First-principles data

RPBE ΔSCF on r2SCAN+rVV10 geometries gives a surface Cu atom (bonded to H and 9 Cu, and to Al of the adsorbate; 0.1 Å above the adsorbate-free surface's top heavy atom; one of 2 alike) beside intact adsorbed AlH3(NEtMe2) on bare Cu(111) (coverage 1.14 per nm²) (remark: its lab check passed, but had no case like this; at best metastable, as a reacted form is lower) a Cu 2p3/2 core-level binding energy (CLBE, Fermi-level reference, aligned to one measured peak) of 933.25 eV and a Cu 2p3/2 binding energy shift relative to the substrate peak of 0.44 eV.